DFT results

At the DD-PBE0 on HSE06 geometries level, a C-for-O substitution next to an Al-for-Zr substitution (CO–AlZr) in ordered Hf₀.₅Zr₀.₅O₂ (No. 7) (polar orthorhombic phase, Hf and Zr in alternate (001) planes, charge 0, spin 1/2, on the O site with 1 Hf and 2 Zr at a mean 2.11 Å, about C1 symmetry, nucleus: Zr with 7 O at 2.11 to 2.29 Å, 3.09 Å from the atom with the most spin) (remark: the isotropic part is numerically unsure by about 3 MHz; the isotropic part lacks core polarization) shows an isotropic ⁹¹Zr HFCC of -11.9 MHz.
According to r²SCAN on HSE06 geometries, an Y-for-Zr substitution next to a Ge-for-Zr substitution (YZr–GeZr) in monoclinic ZrO₂ (charge 0, spin 1/2, about C1 symmetry, nucleus: Zr with 7 O at 2.02 to 2.36 Å, 2.12 Å from the atom with the most spin) (remark: a lower, rearranged state exists; the isotropic part is numerically unsure by about 3 MHz; the isotropic part lacks core polarization; in a test radical the isotropic part was over 25% off the all-electron value) has an isotropic ⁹¹Zr HFCC of 11.0 MHz.